## Ru2Ge3 (Pbcn)
r2SCAN results
second-order elastic constant C11: 294 GPa
second-order elastic constant C12: 120 GPa
second-order elastic constant C13: 123 GPa
second-order elastic constant C22: 329 GPa
second-order elastic constant C23: 121 GPa
second-order elastic constant C33: 315 GPa

## ScCu2Ga2 (P4/nmm)
r2SCAN results
ρλ along the worst axis: 12.6 ×10⁻¹⁶ Ω m²

## Sb3SeS3 (P-1)
r2SCAN+rVV10 results
second-order elastic constant C24: -4.4 GPa
second-order elastic constant C25: -1.6 GPa
second-order elastic constant C26: 3.2 GPa
second-order elastic constant C34: -3.0 GPa
second-order elastic constant C35: -2.2 GPa
second-order elastic constant C36: 5.1 GPa

## V3MoMn4 (Pmmm)
r2SCAN results
imaginary part of the interband dielectric function at 0.5 eV: 50
imaginary part of the interband dielectric function at 0.75 eV: 33
imaginary part of the interband dielectric function at 1 eV: 22
imaginary part of the interband dielectric function at 1.25 eV: 22
imaginary part of the interband dielectric function at 1.5 eV: 24
imaginary part of the interband dielectric function at 2 eV: 18

## NaTaSiO5 (C2/c)
r2SCAN shifted to the HSE06 gap results
refractive index n for 589 nm light polarised nearly normal to the b–c plane: 1.82
b-axis refractive index at 589 nm: 1.83
n (λ = 589 nm, E at 3° to c): 1.93

## Li3Ca2TaO6 (C2/m)
r2SCAN results
theoretical band gap: 4.97 eV

## HfPdGe (P21/m)
HSE06 results
theoretical band gap: 0.00 eV

## NbVMoRu (P4mm)
r2SCAN results
real part of the dielectric function at 633 nm: -2.2
imaginary dielectric function ε2(633 nm): 35

## Ba6RhPt2Ag (R3)
r2SCAN results
Bader partial charge averaged over Ba sites: 1.05 e
Bader partial charge averaged over Rh sites: -1.76 e
Bader partial charge averaged over Pt sites: -1.67 e
Bader partial charge averaged over Ag sites: -1.21 e

## La3NiAl2O9 (P-3m1)
r2SCAN+U results
L* (CIELAB colour): 37
a* value: 4
colour coordinate b*: -6
C* (CIELAB color): 7

## Na3Ba(O2)4 (I4/mmm)
r2SCAN results
formation energy: -1.11 eV/atom

## Ca2MnCrO6 (P-1)
r2SCAN+U results
formation energy: -2.59 eV/atom